Simulation summary

Calculations on the Cu_{Si} defect in 4H-SiC (h configuration on the Si sublattice, M(q = -1) = 2 μ_B, M(q = -2) = 1 μ_B) with r2SCAN + one-dimensional multiphonon theory with HSE06 coupling (remark: from an extrapolated curve; other routes probably dominate; such values missed their lab check badly, and real capture can be far faster) yield a direct multiphonon electron capture cross-section at room temperature, charge state -1 of 9e-21 cm² and a σp(T = 300 K) for direct multiphonon capture of a hole at a defect of charge -2 of 8.4e-22 cm².
With HSE06 + one-dimensional multiphonon theory, we obtain for the Cu_{Hf} defect in monoclinic HfO2 (space group P21/c) (total spin moment of 2 μB in the +1 charge state and 1 μB in the 0 charge state) (remark: the same atoms are lower as another defect; the spin is unsure; the host also self-traps holes; near or past the s-wave limit, so it only shows fast capture; such values missed their lab check badly, and real capture can be far faster) a σp(T = 300 K) for direct multiphonon capture of a hole at a defect of charge 0 of 1.5e-15 cm², a σp(T = 150 K) for direct multiphonon capture of a hole at a defect of charge 0 of 5.9e-16 cm², a σp(T = 450 K) for direct multiphonon capture of a hole at a defect of charge 0 of 2.4e-15 cm², a direct multiphonon hole capture coefficient at room temperature for the defect in charge state 0 of 9.9e-09 cm³/s and an Ea of the hole-capture cross-section σp(T) around 300 K (initial charge state q = 0) of 0.03 eV.
Calculations on the Rh_{i} defect in alpha-Al2O3 (total spin moment of 0 μB in the -1 charge state and 1 μB in the -2 charge state) with r2SCAN + one-dimensional multiphonon theory with HSE06 coupling (remark: the same atoms are lower as another defect; from an extrapolated curve; such values missed their lab check badly, and real capture can be far faster) yield a direct multiphonon electron capture cross-section at room temperature, charge state -1 of 8.4e-19 cm².
Calculations on the Mn_{i} defect in zinc blende SiGe (ordered-alloy cell, N↑ − N↓ equivalent to 5 μB with defect charge +2 and 4 μB with defect charge +1) with HSE06 + one-dimensional multiphonon theory (remark: the carrier changes its orbital on the way; from an extrapolated curve; other routes probably dominate; such values missed their lab check badly, and real capture can be far faster) yield a direct multiphonon electron capture cross-section at room temperature, charge state +2 of 2.1e-24 cm², a direct multiphonon electron capture cross-section at 450 K, charge state +2 of 6.9e-22 cm² and an electron trapping coefficient at room temperature via direct multiphonon emission, trap charge state +2 prior to capture of 4.3e-17 cm³/s.
Calculations on the (Pt_{Si}–Sn_{Si}) defect complex in diamond cubic Si (total spin moment of 1 μB in the +1 charge state and 0 μB in the 0 charge state) with r2SCAN + one-dimensional multiphonon theory with HSE06 coupling (remark: the spin is unsure; from an extrapolated curve; such values missed their lab check badly, and real capture can be far faster) yield a σp(T = 300 K) for direct multiphonon capture of a hole at a defect of charge 0 of 2.7e-14 cm².
Calculations on the Te_{O} defect in monoclinic ZrO2 (space group P21/c) (O sublattice position coordinated by 4 Zr atoms, mean separation 2.21 Å, total spin magnetization 0 μB (charge state +4), 1 μB (charge state +3)) with DD-r2SCAN + one-dimensional multiphonon theory with HSE06 coupling (remark: it has rearranged away from the named sites; one charge is never the lowest (negative U); an unsure charge correction; from an extrapolated curve; other routes probably dominate; such values missed their lab check badly, and real capture can be far faster) yield a direct multiphonon electron capture cross-section at room temperature, charge state +4 of 6.4e-18 cm².
Calculations on Mn on Ga's site next to a vacancy of Ga in wurtzite GaN (space group P63mc) (net spin 3 μB at charge -2 and 4 μB at charge -3) with HISS + one-dimensional multiphonon theory with HSE06 coupling (remark: a lower electronic state was found; such values missed their lab check badly, and real capture can be far faster) yield a direct multiphonon electron capture cross-section at room temperature, charge state -2 of 4.7e-22 cm².
With r2SCAN + one-dimensional multiphonon theory with HSE06 coupling, we obtain for Li on Ga's site in β-Ga2O3 (space group C2/m) (on the Ga site with 6 O neighbours at a mean 2.00 Å, net spin 1 μB at charge -1 and 0 μB at charge -2, in a metastable form at charge -1) (remark: the host also self-traps holes; from an extrapolated curve; other routes probably dominate; near or past the s-wave limit, so it only shows fast capture; such values missed their lab check badly, and real capture can be far faster) a σp(T = 300 K) for direct multiphonon capture of a hole at a defect of charge -2 of 4.5e-14 cm².
With HISS + one-dimensional multiphonon theory with HSE06 coupling, we obtain for the Se_{O} defect in InGaZnO4 (indium gallium zinc oxide) (space group P2/m) (cations ordered, O site, first shell of 1 Ga + 3 In with mean distance 2.15 Å, m_tot = 1 μB at q = +3 and 0 μB at q = +2, metastable (not lowest-energy) state at q = +2) (remark: it has rearranged away from the named sites; one charge is never the lowest (negative U); an unsure charge correction; one vibration describes it poorly; the repulsion is overstated; depends on where the coupling is taken; such values missed their lab check badly, and real capture can be far faster) a σp(T = 300 K) for direct multiphonon capture of a hole at a defect of charge +2 of 8e-23 cm².
Calculations on the Si_{N} defect in wurtzite AlN (total spin moment of 2 μB in the +3 charge state and 3 μB in the +2 charge state) with HISS + one-dimensional multiphonon theory with HSE06 coupling (remark: one charge is never the lowest (negative U); the spin is unsure; a lower electronic state was found; one vibration describes it poorly; the repulsion is overstated; such values missed their lab check badly, and real capture can be far faster) yield a σp(T = 300 K) for direct multiphonon capture of a hole at a defect of charge +2 of 2.5e-19 cm².
With DD-r2SCAN + one-dimensional multiphonon theory with HSE06 coupling, we obtain for Zr on Si's site in β-Si3N4 (space group P63/m) (net spin 0 μB at charge 0 and 1 μB at charge -1) (remark: such values missed their lab check badly, and real capture can be far faster) a direct multiphonon electron capture cross-section at room temperature, charge state 0 of 1.9e-17 cm².
With r2SCAN + one-dimensional multiphonon theory with HSE06 coupling, we obtain for Cr on Si's site in α-quartz SiO2 (space group P3221) (net spin 2 μB at charge 0 and 3 μB at charge -1) (remark: from an extrapolated curve; other routes probably dominate; depends on where the coupling is taken; such values missed their lab check badly, and real capture can be far faster) a direct multiphonon electron capture cross-section at room temperature, charge state 0 of 9.6e-21 cm².
Calculations on Mn on La's site in hexagonal La2O3 (space group P-3m1) (net spin 3 μB at charge +1 and 4 μB at charge 0, in a metastable form at charge +1) with HSE06 + one-dimensional multiphonon theory (remark: one charge is never the lowest (negative U); may be a broken-symmetry spin state; the host also self-traps holes; from an extrapolated curve; such values missed their lab check badly, and real capture can be far faster) yield a σp(T = 300 K) for direct multiphonon capture of a hole at a defect of charge 0 of 3e-15 cm², a σp(T = 150 K) for direct multiphonon capture of a hole at a defect of charge 0 of 3.6e-15 cm², a σp(T = 450 K) for direct multiphonon capture of a hole at a defect of charge 0 of 2.7e-15 cm², a direct multiphonon hole capture coefficient at room temperature for the defect in charge state 0 of 2.4e-08 cm³/s and an Ea of the hole-capture cross-section σp(T) around 300 K (initial charge state q = 0) of -0.01 eV.